Calculated properties

With TASK, we obtain for BaP (space group No. 189) (at the lattice parameters of CaP) a calculated band gap of 0.54 eV.

Calculations on Al₂InP₃ (space group No. 119) (pressure: 6 GPa) with DD-RSH-CAM yield a calculated band gap of 2.19 eV.

With PBEsol, we obtain for Pt₈VNb (space group No. 65) (at the lattice parameters of NbVAu₈) a calculated band gap of 0.00 eV.

Calculations on Ga₂Zn₂CaN₄ (space group No. 8) with HSE06 yield a calculated band gap of 2.18 eV.

With HSE06, we obtain for GaAl2As2Sb (space group I-4m2) (at 3 GPa) a calculated band gap of 1.74 eV.

In experiments on unstrained ZrS2 (P-3m1), the band gap is 1.82 eV. Calculations on ZrS₂ (space group No. 186) (biaxially strained by -3% in the (0001) plane) with LDA yield a calculated band gap of 0.64 eV.

Calculations on Cd₈Se₅Te₃ (space group No. 156) with PBEsol (remark: doubtful: the gap is so narrow that the bands may be crossed or inverted) yield a calculated band gap of 0.05 eV.

Calculations on Ga₃CuP₂Te₂ (space group No. 115) with r2SCANh yield a calculated band gap of 1.13 eV.

Calculations on Ga₂Al₂SbAs₃ (space group No. 25) (+1.5% equibiaxial strain in (001), other strain components zero) with HSE06 yield a calculated band gap of 1.16 eV.

With HISS, we obtain for Cu2MnSiS3Te (space group Cm) (remark: not the ground state) a calculated band gap of 2.53 eV.

With GW (G₀W₀@r2SCAN), we obtain for NbInTlCsTe₄ (space group No. 23) a calculated band gap of 2.09 eV.

Measurements on unstrained SnS (herzenbergite, Pnma) find a band gap of 1.1 eV (indirect). With GLLB-SC, we obtain for herzenbergite (SnS) (uniaxial strain ∥ [010]: -2.25%) a calculated band gap of 1.44 eV.